compound; space group; system; functional; remark; result
orthorhombic Pd5 Ta1; No. 65; +2.4% biaxial strain parallel to (010), zero out-of-plane strain; GAM; -; "density of states within about 0.2 eV of the Fermi energy 0.580 states/eV per atom; energy difference ΔE with respect to the unstrained lattice 18.02 meV atom⁻¹; average in-plane stress (tensile positive) 7.328 GPa"
GeTaSi2C3Sn; Cm; -; HSE12s; -; density of states within about 0.2 eV of the Fermi energy 0.287 states/eV per atom
hexagonal C1 N3 Ti1 W3; No. 187; -; DFT (PBEsol); -; "density of states within about 0.2 eV of the Fermi energy 0.263 states/eV per atom; G_VRH 265.2 GPa; VRH Young's modulus 646.7 GPa; c11 703.5 GPa; c12 201.8 GPa; c13 191.3 GPa"
tetragonal K1 Se8; No. 119; -; DFT (PBEsol); -; density of states within about 0.2 eV of the Fermi energy 0.356 states/eV per atom
orthorhombic Ag1 Au1 Cu2; No. 47; -; r²SCAN+rVV10; doubtful: the average over energy may be far from the value at the Fermi level itself, and can even change the other way; density of states within about 0.2 eV of the Fermi energy 0.269 states/eV per atom
rhombohedral Ge2 Nb1 O6 Ti1; No. 146; -; HSE06 hybrid DFT; doubtful: a missing or small moment may come from starting with too little spin, or none; density of states within about 0.2 eV of the Fermi energy 0.362 states/eV per atom
tetragonal Dy1 P2 Ru2; No. 139; -; HSE06 hybrid DFT; -; "density of states within about 0.2 eV of the Fermi energy 0.269 states/eV per atom; spin polarization ratio near the Fermi energy 0.76 %; maximum atom-resolved spin moment 5.039 μ_B"
hexagonal B2 Co3 Sc1; No. 191; uniaxial [11-20] strain of +2%; TM; -; "density of states within about 0.2 eV of the Fermi energy 0.535 states/eV per atom; energy difference ΔE with respect to the unstrained lattice 3.647 meV atom⁻¹; σ_uniaxial (tensile > 0) 5.746 GPa"
tetragonal Ta2 V1; No. 139; -; LDA (VWN); -; "density of states within about 0.2 eV of the Fermi energy 1.508 states/eV per atom; ⟨v_F⟩ 4.029 10⁵ m/s"
Li2CuAs; P63/mmc; -; r2SCAN meta-GGA; -; density of states within about 0.2 eV of the Fermi energy 0.072 states/eV per atom
hexagonal Au2 Cu3 In1; No. 187; in the unit cell of Au2Ag3In; vdW-DF-cx; doubtful: a control may not isolate what it is meant to, or may not be quite as described; density of states within about 0.2 eV of the Fermi energy 0.322 states/eV per atom
tetragonal Cr1 O2 Sb2 Te3; No. 139; in the unit cell of Sb2CrO2Se3; BEEF-vdW; -; "density of states within about 0.2 eV of the Fermi energy 0.440 states/eV per atom; spin polarization ratio near the Fermi energy 45.17 %; maximum atom-resolved spin moment 2.969 μ_B"
hexagonal Ir2 Si3; No. 194; -; r²SCAN+rVV10; -; density of states within about 0.2 eV of the Fermi energy 0.290 states/eV per atom
orthorhombic Ge2 O1 Sb2; No. 36; -; r²SCAN+D3(BJ); -; density of states within about 0.2 eV of the Fermi energy 0.044 states/eV per atom
tetragonal Ir1 Ru1 Sc2; No. 123; -; DFT (PBEsol); -; "density of states within about 0.2 eV of the Fermi energy 0.417 states/eV per atom; ⟨v_F⟩ 6.401 10⁵ m/s; G_VRH 75.84 GPa; VRH Young's modulus 198.2 GPa; c11 284.9 GPa; c12 114.9 GPa"
tetragonal H2 Mg2 Te1; No. 139; -; DFT-LDA; -; density of states within about 0.2 eV of the Fermi energy 0.128 states/eV per atom
orthorhombic Ga1 Ti5; No. 65; uniaxial [001] strain of +2%; DFT-LDA; -; density of states within about 0.2 eV of the Fermi energy 1.340 states/eV per atom
CaY2Cu; P4/mmm; -; HSE06 hybrid DFT; -; "density of states within about 0.2 eV of the Fermi energy 0.632 states/eV per atom; ⟨v_F⟩ 3.527 10⁵ m/s"
tetragonal B2 Li1 Ru2; No. 127; -; DFT (PBEsol); -; "density of states within about 0.2 eV of the Fermi energy 0.426 states/eV per atom; G_VRH 138.7 GPa; VRH Young's modulus 351.9 GPa; c11 361.2 GPa; c12 197.6 GPa; c13 152.2 GPa"
trigonal P2 Sb2 Ta1 Ti3; No. 156; in the unit cell of ZrTi3Sb2P2; r2SCAN meta-GGA; -; density of states within about 0.2 eV of the Fermi energy 0.420 states/eV per atom
MgSc3Mn2; P4/mmm; -; PBEsol+SOC; -; "density of states within about 0.2 eV of the Fermi energy 1.240 states/eV per atom; maximum atom-resolved spin moment 1.828 μ_B; max. abs. orbital moment on a single atom 0.016 μ_B"
tetragonal Ag1 O2 Y2; No. 139; -; LDA (VWN); -; density of states within about 0.2 eV of the Fermi energy 0.212 states/eV per atom
rhombohedral Ta1 W4; No. 166; -1% equibiaxial strain in (11-20); DFT (PBEsol); -; "density of states within about 0.2 eV of the Fermi energy 0.386 states/eV per atom; energy difference ΔE with respect to the unstrained lattice 4.747 meV atom⁻¹; average in-plane stress (tensile positive) -5.060 GPa"
rhombohedral Al1 Ca1 Zn2; No. 166; -; DFT (PBEsol); -; "density of states within about 0.2 eV of the Fermi energy 0.441 states/eV per atom; ⟨v_F⟩ 7.044 10⁵ m/s; G_VRH 28.59 GPa; VRH Young's modulus 72.35 GPa; c11 123.3 GPa; c12 38.35 GPa"
tetragonal ordered Hf0.5Zr0.5Ag; No. 99; -; HSE06 hybrid DFT; -; "density of states within about 0.2 eV of the Fermi energy 0.461 states/eV per atom; ⟨v_F⟩ 5.124 10⁵ m/s"
cubic Hf4 N1; No. 221; uniaxial [001] strain of -1.5%; DFT (PBEsol); -; "density of states within about 0.2 eV of the Fermi energy 0.845 states/eV per atom; energy difference ΔE with respect to the unstrained lattice 2.452 meV atom⁻¹; σ_uniaxial (tensile > 0) -3.051 GPa"
Au2LiZn4; R-3m; -; rev-vdW-DF2; -; density of states within about 0.2 eV of the Fermi energy 0.288 states/eV per atom
tetragonal Mn1 Pt2 Ti1; No. 139; -; HSE12s; -; "density of states within about 0.2 eV of the Fermi energy 0.235 states/eV per atom; spin polarization ratio near the Fermi energy -1.93 %; maximum atom-resolved spin moment 4.503 μ_B"
trigonal Co2 Ge1 In2; No. 164; -; optB88-vdW; -; density of states within about 0.2 eV of the Fermi energy 0.763 states/eV per atom
monoclinic Ru2O3 (ruthenium(III) oxide); No. 15; in the unit cell of Nb2O3; HSE06 hybrid DFT; -; density of states within about 0.2 eV of the Fermi energy 0.143 states/eV per atom
orthorhombic Mo1 Si4 Ta2 Ti1; No. 25; -; HSE06 hybrid DFT; -; density of states within about 0.2 eV of the Fermi energy 0.318 states/eV per atom
CsWBr6; R-3m; +4.5% biaxial strain in the (0001) plane; DFT-LDA; -; "density of states within about 0.2 eV of the Fermi energy 1.120 states/eV per atom; energy difference ΔE with respect to the unstrained lattice 18.36 meV atom⁻¹; average in-plane stress (tensile positive) 1.824 GPa"